DFT results

Within PBEsol, a film with its surfaces parallel to the (110) planes of Ti$_4$IrCu (thickness of about 8 Å, with substitution of the outermost Cu by Li) is found to have a ⟨d$_{NN}$⟩ of 2.612 angstrom, an out-of-plane distance between the outermost atoms of 8.631 angstrom and a first-neighbor distance from a substitutional site to the film's host atoms of 2.947 angstrom.
Within WC, SrRuFeO$_6$ (P312, #149) (remark: doubtful: the gap is so narrow that the bands may be crossed or inverted) is found to have a computed minimum vertical band gap of 0.215 eV.